DFT results

K2Na2HgAs2 (potassium sodium mercury arsenide) (space group R-3m, no. 166), (11-20)-oriented surface, 10.6-Å-thick slab | LDA (remark: doubtful: it includes the strain energy of another functional's geometry) | surface formation energy: 0.3 J m⁻²
Mn-Zn-Ga compound Mn5ZnGa4 (space group P4/mmm, no. 123), (110)-oriented surface, 7.6-Å-thick slab | GGA-PBEsol | surface formation energy: 1.8 J m⁻²
Au-Cu-Ga compound Au4CuGa (space group Cmmm, no. 65), (010)-oriented surface, 10.9-Å-thick slab | r²SCAN | surface formation energy: 0.9 J m⁻²
V-Fe-Ga compound V2FeGa (space group Ama2, no. 40), (110)-oriented surface, 9.3-Å-thick slab | GGA-PBEsol | surface formation energy: 2.7 J m⁻²
La2NiSb (lanthanum nickel antimonide) (space group Pnma, no. 62), (010)-oriented surface, 11.2-Å-thick slab | r²SCAN+rVV10 | surface formation energy: 1.3 J m⁻²
ordered Cd0.8Hg0.2S(100) surface (space group Imm2, no. 44), 8.3-Å-thick slab | r²SCAN | surface formation energy: 0.4 J m⁻²
ordered Hf0.5Zr0.5Ga(110) surface (space group I41md, no. 109), 8.1-Å-thick slab | r²SCAN | surface formation energy: 1.8 J m⁻²
Ca2MgO3 (calcium magnesium oxide) (space group Immm, no. 71), (001)-oriented surface, 14.6-Å-thick slab | HSEsol (remark: doubtful: it includes the strain energy of another functional's geometry) | surface formation energy: 1.6 J m⁻²
GaAl3BAs5(010) surface (space group Imm2, no. 44), 7.7-Å-thick slab | HSEsol (remark: doubtful: it includes the strain energy of another functional's geometry) | surface formation energy: 0.8 J m⁻²
Nb4WGe3 (niobium tungsten germanide) (space group I4/mcm, no. 140), (101)-oriented surface, 11.4-Å-thick slab | GGA-PBEsol | surface formation energy: 2.2 J m⁻²
YHf5N6 (space group C2/m), (010) surface, 14.5 Å film | r²SCAN+SOC (remark: doubtful: it includes the strain energy of another functional's geometry) | surface formation energy: 3.2 J m⁻²
Ag-Cu-In compound Ag4CuIn (space group P3m1, no. 156), (11-20)-oriented surface, 8.8-Å-thick slab | r²SCAN+D4 | surface formation energy: 1.0 J m⁻²